Simulation summary

With r²SCAN+U, we obtain for monoclinic CaBiCrO5 (calcium bismuth chromium oxide) [No. 14] a Pugh's ratio B/G of 2.06, a vl of 4.30 km s⁻¹, a transverse sound velocity of 2.33 km s⁻¹, an average elastic wave velocity vm of 2.60 km s⁻¹, a Debye temperature (ΘD) of 308 K and a κ_min of 0.79 W/m-K.

Calculations on Pd20Ag3P6 [Fm-3m] with DFT (r2SCAN) (remark: metallic, and in good metals electrons carry most of the heat) yield a Pugh's ratio B/G of 4.19, a vl of 4.69 km s⁻¹, a transverse sound velocity of 2.00 km s⁻¹, an average elastic wave velocity vm of 2.26 km s⁻¹, a Debye temperature (ΘD) of 272 K and a κ_min of 0.79 W/m-K.

With DFT (r2SCAN), we obtain for tetragonal ThNi2Si2 (thorium nickel silicide) [No. 139] (remark: metallic, and in good metals electrons carry most of the heat) a Pugh's ratio B/G of 1.95, a vl of 5.61 km s⁻¹, a transverse sound velocity of 3.10 km s⁻¹, an average elastic wave velocity vm of 3.45 km s⁻¹, a Debye temperature (ΘD) of 410 K and a κ_min of 1.0 W/m-K.

Calculations on tetragonal MgAs4 (magnesium arsenide) [No. 92] with DFT (r2SCAN) yield a Pugh's ratio B/G of 1.61, a vl of 4.43 km s⁻¹, a transverse sound velocity of 2.58 km s⁻¹, an average elastic wave velocity vm of 2.87 km s⁻¹, a Debye temperature (ΘD) of 298 K and a κ_min of 0.65 W/m-K.

Calculations on filled skutterudite UFe4P12 with DFT (r2SCAN) yield a Pugh's ratio B/G of 1.30, a vl of 7.63 km s⁻¹, a transverse sound velocity of 4.70 km s⁻¹, an average elastic wave velocity vm of 5.19 km s⁻¹, a Debye temperature (ΘD) of 646 K and a κ_min of 1.7 W/m-K.

Calculations on hexagonal Y6CuBi2 intermetallic [No. 189] with r²SCAN+rVV10 (remark: metallic, and in good metals electrons carry most of the heat) yield a Pugh's ratio B/G of 1.72, a vl of 4.01 km s⁻¹, a transverse sound velocity of 2.30 km s⁻¹, an average elastic wave velocity vm of 2.55 km s⁻¹, a Debye temperature (ΘD) of 250 K and a κ_min of 0.52 W/m-K.

With r²SCAN+rVV10, we obtain for SrCaY4S8 [R3m] a Pugh's ratio B/G of 4.03, a vl of 5.05 km s⁻¹, a transverse sound velocity of 2.18 km s⁻¹, an average elastic wave velocity vm of 2.46 km s⁻¹, a Debye temperature (ΘD) of 243 K and a κ_min of 0.58 W/m-K.

Calculations on tetragonal MnRuAl2 intermetallic [No. 123] with DFT (r2SCAN) (remark: metallic, and in good metals electrons carry most of the heat) yield a Pugh's ratio B/G of 1.40, a vl of 6.79 km s⁻¹, a transverse sound velocity of 4.11 km s⁻¹, an average elastic wave velocity vm of 4.54 km s⁻¹, a Debye temperature (ΘD) of 566 K and a κ_min of 1.5 W/m-K.

With DFT (r2SCAN), we obtain for tetragonal Cu2Au3 intermetallic [No. 139] (remark: metallic, and in good metals electrons carry most of the heat) a Pugh's ratio B/G of 5.79, a vl of 3.48 km s⁻¹, a transverse sound velocity of 1.31 km s⁻¹, an average elastic wave velocity vm of 1.48 km s⁻¹, a Debye temperature (ΘD) of 178 K and a κ_min of 0.55 W/m-K.

With r²SCAN+rVV10, we obtain for monoclinic La6BiSb2As3 [No. 12] (remark: metallic, and in good metals electrons carry most of the heat) a Pugh's ratio B/G of 1.68, a vl of 4.18 km s⁻¹, a transverse sound velocity of 2.40 km s⁻¹, an average elastic wave velocity vm of 2.67 km s⁻¹, a Debye temperature (ΘD) of 250 K and a κ_min of 0.49 W/m-K.

With r²SCAN+rVV10, we obtain for triclinic C9H9NO3S [No. 2] a Pugh's ratio B/G of 2.31, a vl of 3.66 km s⁻¹, a transverse sound velocity of 1.92 km s⁻¹, an average elastic wave velocity vm of 2.15 km s⁻¹, a Debye temperature (ΘD) of 303 K and a κ_min of 0.94 W/m-K.

Calculations on triclinic MgFe2NbO6 (magnesium iron niobium oxide) [No. 1] with r²SCAN+U yield a Pugh's ratio B/G of 2.30, a vl of 7.30 km s⁻¹, a transverse sound velocity of 3.83 km s⁻¹, an average elastic wave velocity vm of 4.28 km s⁻¹, a Debye temperature (ΘD) of 577 K and a κ_min of 1.7 W/m-K.

With DFT (r2SCAN), we obtain for cubic SrIrAs (strontium iridium arsenide) [No. 198] (remark: metallic, and in good metals electrons carry most of the heat) a Pugh's ratio B/G of 3.65, a vl of 3.87 km s⁻¹, a transverse sound velocity of 1.73 km s⁻¹, an average elastic wave velocity vm of 1.96 km s⁻¹, a Debye temperature (ΘD) of 204 K and a κ_min of 0.50 W/m-K.

With DFT (r2SCAN), we obtain for trigonal LaGeTeO6 [No. 149] a Pugh's ratio B/G of 2.90, a vl of 5.94 km s⁻¹, a transverse sound velocity of 2.89 km s⁻¹, an average elastic wave velocity vm of 3.25 km s⁻¹, a Debye temperature (ΘD) of 404 K and a κ_min of 1.1 W/m-K.

With DFT (r2SCAN), we obtain for tetragonal Ti3V2Zn intermetallic [No. 123] (remark: metallic, and in good metals electrons carry most of the heat) a Pugh's ratio B/G of 2.02, a vl of 6.10 km s⁻¹, a transverse sound velocity of 3.33 km s⁻¹, an average elastic wave velocity vm of 3.72 km s⁻¹, a Debye temperature (ΘD) of 440 K and a κ_min of 1.1 W/m-K.

Calculations on Mg6In5Al [Immm] with DFT (r2SCAN) (remark: metallic, and in good metals electrons carry most of the heat) yield a Pugh's ratio B/G of 2.23, a vl of 4.10 km s⁻¹, a transverse sound velocity of 2.17 km s⁻¹, an average elastic wave velocity vm of 2.43 km s⁻¹, a Debye temperature (ΘD) of 258 K and a κ_min of 0.60 W/m-K.

Calculations on tetragonal BaAl2Te4 (barium aluminum telluride) [No. 97] with r²SCAN+rVV10 yield a Pugh's ratio B/G of 1.60, a vl of 3.23 km s⁻¹, a transverse sound velocity of 1.89 km s⁻¹, an average elastic wave velocity vm of 2.10 km s⁻¹, a Debye temperature (ΘD) of 191 K and a κ_min of 0.36 W/m-K.

With DFT (r2SCAN), we obtain for Ag2RuO4 [C2/m] a Pugh's ratio B/G of 2.93, a vl of 4.77 km s⁻¹, a transverse sound velocity of 2.31 km s⁻¹, an average elastic wave velocity vm of 2.59 km s⁻¹, a Debye temperature (ΘD) of 332 K and a κ_min of 0.96 W/m-K.

Calculations on tetragonal MgTiNi2Sb2 (magnesium titanium nickel antimonide) [No. 122] with DFT (r2SCAN) yield a Pugh's ratio B/G of 1.60, a vl of 5.59 km s⁻¹, a transverse sound velocity of 3.26 km s⁻¹, an average elastic wave velocity vm of 3.62 km s⁻¹, a Debye temperature (ΘD) of 414 K and a κ_min of 1.0 W/m-K.

Calculations on Ti4MoCo [Cmmm] with DFT (r2SCAN) (remark: metallic, and in good metals electrons carry most of the heat) yield a Pugh's ratio B/G of 2.26, a vl of 5.92 km s⁻¹, a transverse sound velocity of 3.13 km s⁻¹, an average elastic wave velocity vm of 3.50 km s⁻¹, a Debye temperature (ΘD) of 416 K and a κ_min of 1.1 W/m-K.

With r²SCAN+rVV10, we obtain for tetragonal ordered InAs0.5P0.5 [No. 122] a Pugh's ratio B/G of 2.09, a vl of 4.53 km s⁻¹, a transverse sound velocity of 2.45 km s⁻¹, an average elastic wave velocity vm of 2.73 km s⁻¹, a Debye temperature (ΘD) of 272 K and a κ_min of 0.59 W/m-K.

With DFT (r2SCAN), we obtain for monoclinic PdPt3B2 (palladium platinum boride) [No. 6] (remark: metallic, and in good metals electrons carry most of the heat) a Pugh's ratio B/G of 3.90, a vl of 4.43 km s⁻¹, a transverse sound velocity of 1.94 km s⁻¹, an average elastic wave velocity vm of 2.19 km s⁻¹, a Debye temperature (ΘD) of 277 K and a κ_min of 0.84 W/m-K.

With DFT (r2SCAN), we obtain for tetragonal Ba2Zn4Al3Sn intermetallic [No. 115] (remark: metallic, and in good metals electrons carry most of the heat) a Pugh's ratio B/G of 1.67, a vl of 4.20 km s⁻¹, a transverse sound velocity of 2.42 km s⁻¹, an average elastic wave velocity vm of 2.69 km s⁻¹, a Debye temperature (ΘD) of 281 K and a κ_min of 0.62 W/m-K.

Calculations on tetragonal Ti2PdAu intermetallic [No. 123] with DFT (r2SCAN) (remark: metallic, and in good metals electrons carry most of the heat) yield a Pugh's ratio B/G of 2.64, a vl of 4.77 km s⁻¹, a transverse sound velocity of 2.39 km s⁻¹, an average elastic wave velocity vm of 2.68 km s⁻¹, a Debye temperature (ΘD) of 317 K and a κ_min of 0.83 W/m-K.